* 2H-MoTe2 in P63/mmc, interstitial Pd: DFT-HSE06 dNN(Pd–Te) at q = 0 2.52 Å
* ordered Mg0.75Cd0.25Te in P-43m, no. 215, Pd_Cd, an ordered alloy: r2SCAN+rVV10 (remark: this charge state isn't settled) dNN(Pd–Te) at q = 0 2.68 Å, distance of the Pd atom from the lattice site, charge 0 0.22 Å